DFT results

| Compound | System | Functional | Mean BEC of Sr [e] | Mean BEC of Hf [e] | Mean BEC of Zr [e] | Mean BEC of O [e] |
|---|---|---|---|---|---|---|
| Hf<sub>0.5</sub>Zr<sub>0.5</sub>O<sub>2</sub>:Sr (3.12 cat%) in the monoclinic P21/c phase with compensating V_O on 1.56% of sites | film constrained in plane to the (001) net of the polar phase, biaxially strained by +2%, own lowest-energy orientation, alloy modeled by one Zr<sub>16</sub>Hf<sub>15</sub>SrO<sub>63</sub> SQS | r2SCAN+rVV10 | 2.67 | 5.16 | 5.23 | -2.60 |